Simulation summary

| Crystal | Symmetry | Method | Result |
|---|---|---|---|
| PbNiPdO4 | Imma | r2SCAN+U | E(VB) − E(VB−1) in the spin channel of the valence-band maximum 0.00 eV |
| Na3Y3IrO8 | R-3m | r²SCAN | E(VB) − E(VB−1) in the spin channel of the valence-band maximum 0.02 eV |
| LiPbCrO₄ | #74 | r2SCAN+U | E(VB) − E(VB−1) in the spin channel of the valence-band maximum 0.00 eV |
| KPdInCl₆ | #149 | r2SCAN+rVV10 | E(VB) − E(VB−1) in the spin channel of the valence-band maximum 0.00 eV |
| FePd₃O₆ | #65 | r2SCAN+U | E(VB) − E(VB−1) in the spin channel of the valence-band maximum 0.00 eV |
| CaNiOTe | #11 | r²SCAN | E(VB) − E(VB−1) in the spin channel of the valence-band maximum 0.39 eV |
| C₂₂H₃₄Co₂N₂O₂₀ | #2 | r2SCAN+rVV10 | E(VB) − E(VB−1) in the spin channel of the valence-band maximum 0.11 eV; energy offset to the valence-band maximum of the other spin channel 0.71 eV |
| Cs2RbFe(CN)6 | P21/c | r²SCAN | E(VB) − E(VB−1) in the spin channel of the valence-band maximum 0.00 eV; energy offset to the valence-band maximum of the other spin channel 0.60 eV |